DFT results

* Ta$_{2}$As in P$\bar{6}$2m, no. 189: BEEF-vdW formation enthalpy -0.2 eV/atom